Calculated properties

crystal  space group  theory  surface energy [J/m²]
(101)-oriented orthorhombic InCa2 surface  Pnma  DFT-PBEsol  0.73
(112)-oriented tetragonal Al4RhLu2Si2 surface  I4/mmm  DFT-r2SCAN  1.47
(302)-oriented orthorhombic Rh2CaO4 surface  Pnma  DFT-r2SCAN  1.85
(0001)-oriented hexagonal Ti4CdN3 surface  P63/mmc  DFT (LDA)  1.75
(10-14)-oriented rhombohedral Zr3N2 surface  R-3c  r2SCAN+rVV10  2.51
(110)-oriented B2 PdCa surface  -  DFT-r2SCAN  0.78
(111)-oriented orthorhombic MgSiO3 perovskite surface  -  DFT-r2SCAN  1.15
(100)-oriented cubic PdBaSi surface  P213  DFT-r2SCAN  0.97